First-principles data

Crystal & Space group & Theory & Result \\
\hline
Bi2AgS3Cl & P21/m & PET-OMat-S (machine-learned potential) & formation energy -0.45 eV/atom \\
InNi2PdSb & P3m1 & r²SCAN+rVV10 & density of states within about 0.4 eV of the Fermi level 0.494 states/eV per atom \\